Calculated properties

Crystal & Space group & System & Functional & Remark & Result \\
\hline
InAl₃O₆ & #8 & - & MACE-MPA-0 (machine-learned potential) & - & frequency of the lowest Γ-point optical mode (negative values denote imaginary frequencies) 84.71 1/cm \\
wurtzite ZnSe & #186 & +3% biaxial strain in the (0001) plane & PET-MAD-S 1.6 (machine-learned potential) & - & E_strain 15.09 meV atom⁻¹; half-trace of the in-plane stress tensor (compression negative) 3.413 GPa \\
HfZrO₄ & #166 & - & r2SCAN meta-GGA & - & electron effective mass 0.96 m_0 \\
Si₃CO₈ & #5 & +1.5% biaxial strain in the (001) plane & GGA-PBEsol & - & distance from O to its farthest first-shell neighbor 1.621 Å; lattice strain perpendicular to the (001) planes -0.168 % \\
CoTa₂ & #225 & on the lattice of CoCu2 & SCAN & - & net magnetization 0.32 Bohr magnetons per atom \\
Cu2PbO2 & C2/c & -2.25% biaxial strain in the (010) plane & GGA-PBE & doubtful & hole effective mass mh* harmonically averaged over directions 1.274 m_0 \\
GeBiSbTe₄ & #119 & - & SevenNet-0 (machine-learned potential) & - & frequency of the lowest Γ-point optical mode (negative values denote imaginary frequencies) -81.04 1/cm \\
Ba₄TeSe₃ & #221 & - & MACE-MPA-0 (machine-learned potential) & - & ΔHf -1.96 eV atom⁻¹ \\